Calculated properties

compound	symmetry	system	theory	result	experimental value
tetragonal Sc2InBN4	I-4m2	-	MACE-MPA-0 (machine-learned potential)	lowest zone-centre optic mode frequency (negative when imaginary) -504.8 1/cm	-
orthorhombic-II HfO2	-	ε_biax = +2% in the (010) plane	DFT-PBE	lowest zone-centre optic mode frequency (negative when imaginary) 76.82 1/cm; average ε_∞ 5.698; directionally averaged long-wavelength refractive index 2.387	unstrained HfO2 (phase not stated): electronic permittivity 4 (from refractive index squared), refractive index 2.122 (at 589 nm)
tetragonal ordered AlP0.5As0.5	P-4m2	-	MACE-MPA-0 (machine-learned potential)	lowest zone-centre optic mode frequency (negative when imaginary) 126.8 1/cm	-
tetragonal AlGa2NAs2	I-4m2	-	DFT-PBE	lowest zone-centre optic mode frequency (negative when imaginary) 76.02 1/cm	-